Simulation summary

Crystal & Symmetry & Case & Theory & Result \\
\hline
GdAg7NbV7O8F32 & P1 & - & r²SCAN & E_form -2.65 eV/atom \\
GeMo31O47N & P1 & - & r²SCAN+U & E_form -1.87 eV/atom \\
IrZn2Al4 & Cmcm & - & r²SCAN & E_form -0.41 eV/atom \\
NaBi3O3SICl & P21/m & - & r²SCAN+rVV10 & theoretical band-gap energy 1.21 eV \\
InGa2Sb2As & Cmc21 & - & r²SCAN+rVV10 & crystal density 5.62 g/cm³; decomposition energy (negative if stable) 32 meV atom⁻¹; cohesion energy 3.14 eV/atom \\
CuAl5O9 & P-3 & - & r²SCAN & volume 8.7 Å3/atom \\
(XeF2)(TeF6) & R-3 & (01-12) facet & r²SCAN+rVV10 & E_surf 0.03 J m-2 \\
Fe3Pt13 & Amm2 & - & r²SCAN & K0 245 GPa \\